First-principles data

When Li-doped rocksalt Zn$_{0.67}$Mg$_{0.33}$O with 4.17% cation substitution and charge-compensating vacancies on 2.08% of the oxygen sites (stress-free, one quasi-random Zn30Mg16Li2O47 cell) is calculated with DFT-PBEsol (remark: not checked against measurements), the a lattice parameter is 4.243 Å.
We ran DD-RSH-CAM on interstitial Mn in ZnTe (F-43m) (remark: a lower state may be missing; the guest may have taken a host atom's site; a charge may not be stable; this method missed its lab check on levels) and found that its no-phonon line energy for hole trapping by the defect in charge state +1 is 1.54 eV and its relaxation energy E$_{rel}$ (hole capture, initial charge +1) is 1.03 eV.
We ran r²SCAN+rVV10 on β-Si3N4(10-10) with 4.5 NH2 and 4.5 NH per nm², after adsorbing 3.0 HF per nm² (1.32 nm² cell) (remark: from a provisional projection) and found that its mean F-Si ICOHP for added F bonded to 1 Si is -8.32 eV and its mean F-Si bond order (ICOBI) for added F bonded to 1 Si is 0.60.
When an O atom (bonded to 1 In and 2 Ga; to 2 In and 2 Ga without the defect; 2.84 Å from the defect) at an O vacancy (charge +2; the missing O was bonded to 1 In and 2 Ga; nearest metals Ga at 2.1 Å, In at 2.2 Å, Ga at 2.6 Å, Ga at 2.8 Å and In at 3.6 Å) in amorphous indium gallium oxide with an atomic In:Ga ratio of 2:1 is calculated with LAK on r²SCAN geometries (remark: such values missed their lab check; a learned potential made the glass; includes a lasting rearrangement of the glass), the ¹⁷O quadrupolar coupling constant C_Q is 4.72 MHz.